Q: What does optB88-vdW//r2SCAN+rVV10 give for the reaction HfCl4 → HfCl3* + Cl* at a full inhibitor layer of HCOOH (bound by HCOOH + OH* → CHO2* + H2O; 6.7 per nm²), less one molecule per cell, on amorphous HfO2 with 6.7 OH per nm² (1.19 nm² cell) (remark: not checked against measurements; from a constrained structure, not a true saddle; one patch of a glass that a learned potential made)?
A: The transition-state energy (relative to the separated reactants) is -0.28 eV, the activation barrier (from the adsorbed state) is 0.99 eV and the shift of the transition-state energy by the inhibitor (inhibited less uninhibited surface, each at its best site) is 1.72 eV.

Q: What does r2SCAN meta-GGA give for GB diffusion of Ag in fcc Cu, Σ9 (221)[1-10] symmetric tilt boundary (remark: this method missed its lab check)?
A: The segregation energy from its most stable site in bulk Cu (negative if bound) is -0.24 eV.

Task: estimate the DFT (PBEsol) result for rutile TiO2 with 1 Ti replaced by Y and 1 by Ta in a supercell of 16 formula units (lowest arrangement found, stress-free, space group Cm, the ideal rutile cell's axes a ≤ b) (remark: not checked against measurements; the rutile cell can't hold a distortion that may lower it).
Answer: lattice constant a 4.632 Å, lattice constant b 4.632 Å, lattice constant c 2.988 Å, volume per formula unit 32.05 Å³ and largest deviation of a cell angle from 90° 0.5 degrees

Q: What does rev-vdW-DF2 give for C_Ni in NiSi(111) (Ni/Si-terminated, site depth 1.7 Å) (axes b < a < c, C relaxes off the site)?
A: The height of C above the clean surface's top atoms is 0.31 Å, the displacement of C from the lattice site is 2.07 Å, the distance from C to the nearest Si is 1.80 Å, the Bader charge of C is -2.26 e and the largest displacement of a host atom is 0.60 Å.

Task: estimate the ωB97X-D3(BJ) result for gaseous TeMe2⁺ (doublet, cation of: dimethyltellurium).
Answer: Hirshfeld charge on the Te atom 0.69 e, Hirshfeld charge on each methyl ligand 0.15 e, Hirshfeld spin population on the Te atom 0.89 and Hirshfeld spin population on each methyl ligand 0.06

Q: What does r2SCAN meta-GGA give for a Ga atom (neighbours O at 1.82, 1.85 and 1.94 Å; nearest metal Zn at 2.84 Å; 1.83 Å from the defect) with the most spin in its sphere at an O vacancy holding one H (charge 0; as H on metal; the missing O was bonded to 1 In, 1 Ga and 2 Zn; nearest metals Ga at 1.8 Å, Zn at 2.1 Å, In at 2.4 Å, Zn at 2.5 Å and Ga at 3.5 Å) in amorphous InGaZnO4 (cooled at 3 K/ps) (remark: not checked against measurements; a learned potential made the glass; it may ionize in a larger cell; this method's Ga and In couplings were 30 to 70% too small in two measured radicals; the isotropic part lacks core polarization; this form is never the stable one in HSE06)?
A: The isotropic ⁶⁹Ga hyperfine coupling is 1575 MHz, the principal ⁶⁹Ga hyperfine value (smallest in size) is 1511 MHz, the principal ⁶⁹Ga hyperfine value (middle in size) is 1513 MHz and the principal ⁶⁹Ga hyperfine value (largest in size) is 1702 MHz.

Task: estimate the r2SCAN+rVV10 result for silicon-doped, cation-deficient Al0.75Sc0.25N, hexagonal BN-like polymorph with planarity enforced, 12.5% dopant and 4.17% compensating vacancies on cation sites (stress-free, one quasi-random Al28Sc12Si6N48 cell).
Answer: volume per cation site 21.02 Å³ and c/a ratio 1.260

Q: What does HSE06 hybrid DFT give for N on O's site in amorphous In-Ga-Zn oxide (In:Ga:Zn = 1:4:1) (at an O site originally bonded to Ga at 1.81 Å, Ga at 1.87 Å, Zn at 1.94 Å) (remark: a learned potential made the glass; not checked against measurements, and a related check on crystals missed; a single hole may be bound too weakly; one site in one model)?
A: The effective correlation energy U is 0.14 eV.

Q: What does HSE06 hybrid DFT give for non-defect O atom near the interface of a-InGaZnO4 with an a-SiO2 overlayer (6.4 Å into the amorphous InGaZnO4 from interface 1, total charge +1, reaction: O-H → H on another O, sought towards the channel's middle) (remark: one path at one site in one model; the start is hardly a minimum; not checked against measurements)?
A: The forward barrier is 0.02 eV and the reaction energy (final less initial state) is -0.28 eV.

Task: estimate the r2SCAN ΔSCF result for an O atom (neighbours Zn at 1.91 Å (which has 4 O), Ga at 1.95 Å (6 O), Ga at 1.97 Å (4 O); 2.42 Å from the defect) at interstitial H (charge -1; as H on metal; nearest metals In at 1.8 Å, Ga at 1.9 Å, Zn at 3.3 Å, In at 3.4 Å and In at 3.4 Å) in a-InGaZnO (In:Ga:Zn = 2:2:1) (remark: not checked against measurements; a learned potential made the glass; usually not the lowest form at this charge; includes a lasting rearrangement of the glass; without the cell's charged background, about 0.2 eV higher per unit of positive charge).
Answer: core-level O 1s binding-energy shift (relative to its element's mean in the defect-free film) -0.52 eV

Q: What does r2SCAN meta-GGA give for monoclinic β-Ga2O3 (C2/m) with 8.33% of the Ga atoms replaced by Zr (3.2×10²¹ cm⁻³) (periodic array of neutral dopants, site beside 6 O, at the undoped r2SCAN lattice, no spin-orbit coupling) (remark: not checked against measurements)?
A: The shift of the valence band edge on doping (aligned at the host's cores) is -0.148 eV, the spectral weight kept by the valence band edge is 90 %, the share of the valence band edge on Zr is 0.2 %, the shift of the conduction band edge on doping (aligned at the host's cores) is 0.121 eV, the spectral weight kept by the conduction band edge is 91 % and the share of the conduction band edge on Zr is 1.9 %.

Q: What does ωB97M-V//ωB97X-D3(BJ) give for gaseous BBr2(CO) (name: dibromo(carbonyl)boron) (remark: not checked against measurements)?
A: The adiabatic electron affinity is 1.76 eV.